Crystal; Space group; Method; Remark; Net magnetic moment [μB/atom]; measured
GdN (gadolinium nitride); Fm-3m; rev-vdW-DF2; -; 3.50; saturation moment per atom = 3.3 μB (0 K)
triclinic copper tungstate; -; revPBE+D3; in its own antiferromagnetic order; 0.00; -
CdCl2-type NiI2; R-3m; r2SCAN+rVV10; in its own antiferromagnetic order; 0.00; -
Pd2HfGa; Fm-3m; optB88-vdW; -; 0.00; -